DFT results

cassiterite (SnO₂), bismuth replacing tin, charge 0, spin 1/2, about D2h symmetry, nucleus: Sn with 6 O at 2.06 to 2.07 Å, 4.75 Å from the atom with the most spin, mean of 4 alike by HSE06 -> net spin within the atom's Voronoi cell 0.001 electrons, spin-up minus spin-down s occupation in the atom's PAW sphere 0.001 electrons
zincblende GaAs, gallium antisite on the arsenic site adjacent to sulfur replacing arsenic, charge 0, spin 1/2, about C1 symmetry, nucleus: Ga with 1 Ga at 2.38 Å, 2 As at 2.47 to 2.49 Å and 1 S at 2.52 Å, 2.38 Å from the atom with the most spin by HSE06 (remark: sensitive to the k-mesh) -> net spin within the atom's Voronoi cell 0.014 electrons, spin-up minus spin-down s occupation in the atom's PAW sphere -0.003 electrons, N_p↑ − N_p↓ in the atom's PAW sphere 0.007 electrons, N_d↑ − N_d↓ in the atom's PAW sphere 0.005 electrons
HfZrO₄ in Pc, #7, tungsten replacing hafnium adjacent to yttrium replacing hafnium, polar orthorhombic phase, Hf and Zr in alternate (001) planes, charge -1, spin 1, about C1 symmetry, nucleus: Zr with 7 O at 2.04 to 2.31 Å, 3.43 Å from the atom with the most spin by PBEsol on HSE06 geometries -> net spin within the atom's Voronoi cell 0.014 electrons
monoclinic HfO₂ in P2₁/c, #14, nitrogen replacing oxygen adjacent to scandium replacing hafnium, charge -1, spin 1/2, on the O site with 4 Hf at a mean 2.20 Å, about C1 symmetry, nucleus: Hf with 6 O at 2.08 to 2.24 Å and 1 N at 2.19 Å, 2.19 Å from the atom with the most spin by HSE06 (remark: this charge is never the stable one) -> net spin within the atom's Voronoi cell -0.007 electrons, spin-up minus spin-down s occupation in the atom's PAW sphere -0.001 electrons, N_p↑ − N_p↓ in the atom's PAW sphere -0.001 electrons, N_d↑ − N_d↓ in the atom's PAW sphere -0.008 electrons
zinc-blende InP in F-43m, Si on P's site, charge 0, spin 1/2, about Cs symmetry, nucleus: P with 4 In at 2.55 to 2.57 Å, 4.16 Å from the atom with the most spin by HSE06 (remark: sensitive to the k-mesh) -> net spin within the atom's Voronoi cell 0.027 electrons, spin-up minus spin-down s occupation in the atom's PAW sphere 0.001 electrons, N_p↑ − N_p↓ in the atom's PAW sphere 0.016 electrons
cubic Y₂O₃ in Ia3̄, #206, nitrogen replacing oxygen adjacent to an yttrium monovacancy, charge -3, spin 1/2, on the Y site with 6 O at a mean 2.28 Å, about C1 symmetry, nucleus: Y with 1 N at 2.22 Å and 5 O at 2.27 to 2.36 Å, 2.22 Å from the atom with the most spin by r²SCAN on HSE06 geometries -> net spin within the atom's Voronoi cell 0.005 electrons
wurtzite AlN in P63mc, Zr on Al's site next to interstitial H, charge +1, spin 1/2, about Cs symmetry, nucleus: Zr with 5 N at 2.04 to 2.90 Å and 1 H at 2.09 Å, part of the defect, 2.09 Å from the atom with the most spin by r²SCAN on HSE06 geometries (remark: this charge is never the stable one) -> net spin within the atom's Voronoi cell 0.018 electrons
monoclinic ZrO₂ in P2₁/c, #14, niobium replacing zirconium adjacent to the fluorine interstitial, charge -1, spin 1/2, about C1 symmetry, nucleus: Zr with 7 O at 2.04 to 2.30 Å, 3.8 Å from the atom with the most spin by PBEsol on HSE06 geometries -> net spin within the atom's Voronoi cell 0.014 electrons
hexagonal La₂O₃ in P3̄m1, #164, fluorine replacing oxygen adjacent to a lanthanum monovacancy, charge -3, spin 1/2, on the O site with 4 La at a mean 2.39 Å, about Cs symmetry, nucleus: La with 7 O at 2.32 to 2.72 Å, 6.75 Å from the atom with the most spin by DD-PBE0 on HSE06 geometries -> net spin within the atom's Voronoi cell 0.005 electrons
4H-SiC, chlorine replacing carbon adjacent to nitrogen replacing carbon, 4H polytype, charge -1, spin 1/2, on the hexagonal site of C and the hexagonal site of C, about C1 symmetry, nucleus: Si with 4 C at 1.88 to 1.89 Å, 2.68 Å from the atom with the most spin by r²SCAN on HSE06 geometries -> net spin within the atom's Voronoi cell 0.059 electrons
β-Si3N4 in P63/m, Al on Si's site next to Hf on Si's site, charge 0, spin 1/2, about Cs symmetry, nucleus: Hf with 5 N at 1.97 to 2.78 Å, part of the defect, 2.02 Å from the atom with the most spin by PBEsol on HSE06 geometries -> net spin within the atom's Voronoi cell -0.003 electrons
diamond cubic Si in Fd-3m, Au on Si's site next to Sb on Si's site, charge -1, spin 1/2, about Cs symmetry, nucleus: Au with 3 Si at 2.35 to 2.37 Å and 1 Sb at 2.64 Å, part of the defect and with the most spin by r²SCAN on HSE06 geometries -> net spin within the atom's Voronoi cell 0.184 electrons
zincblende GaP in F4̄3m, #216, nitrogen replacing phosphorus adjacent to oxygen replacing phosphorus, charge 0, spin 1/2, about Cs symmetry, nucleus: Ga with 1 N at 2.05 Å and 2 P at 2.43 Å, with the most spin by DD-PBE0 on HSE06 geometries -> net spin within the atom's Voronoi cell 0.389 electrons
alpha-quartz GeO₂, fluorine replacing oxygen adjacent to yttrium replacing germanium, charge -1, spin 1/2, about C1 symmetry, nucleus: Y with 3 O at 2.06 to 2.09 Å and 1 F at 2.16 Å, part of the defect, 3.11 Å from the atom with the most spin by DD-PBE0 on HSE06 geometries (remark: this charge is never the stable one) -> net spin within the atom's Voronoi cell 0.044 electrons
bixbyite In2O3 in Ia-3, C on O's site next to interstitial H, charge 0, spin 1/2, about C1 symmetry, nucleus: C with 1 H at 1.10 Å and 4 In at 2.16 to 2.48 Å, part of the defect and with the most spin by r²SCAN on HSE06 geometries (remark: this charge is never the stable one) -> net spin within the atom's Voronoi cell 0.642 electrons
sapphire (Al₂O₃), gallium replacing aluminum adjacent to an oxygen monovacancy, charge -1, spin 1/2, about C1 symmetry, nucleus: Al with 5 O at 1.79 to 2.09 Å, 2.51 Å from the atom with the most spin by PBEsol on HSE06 geometries -> net spin within the atom's Voronoi cell 0.120 electrons
zircon (ZrSiO₄), silicon monovacancy, charge 0, spin 1, about C1 symmetry, nucleus: Si with 4 O at 1.62 to 1.64 Å, 3.07 Å from the atom with the most spin by DD-PBE0 on HSE06 geometries (remark: a lower, rearranged state exists; the state is in doubt) -> net spin within the atom's Voronoi cell 0.000 electrons
sinoite (Si₂N₂O), vanadium replacing silicon, charge -2, spin 3/2, about C1 symmetry, nucleus: Si with 1 O at 1.65 Å and 3 N at 1.65 to 1.76 Å, 2.99 Å from the atom with the most spin by r²SCAN on HSE06 geometries -> net spin within the atom's Voronoi cell 0.021 electrons
wurtzite GaN in P6₃mc, #186, boron replacing gallium adjacent to phosphorus replacing nitrogen, charge +1, spin 1/2, about Cs symmetry, nucleus: P with 1 B at 2.15 Å and 3 Ga at 2.25 to 2.26 Å, part of the defect and with the most spin by PBEsol on HSE06 geometries (remark: this charge is never the stable one) -> net spin within the atom's Voronoi cell 0.253 electrons